Simulation summary

formula	space group	theory	computed bandgap energy [eV]
triclinic Be6Mg2Se5Te3	P1	r2SCAN+rVV10	2.6